Within r²SCAN+rVV10, Mg2Sn2AsP3 (space group C2, no. 5) is found to have a phonon thermal conductivity κph in the direction where it is highest, from the Boltzmann equation with r2SCAN at 300 K of 16.09 W/mK.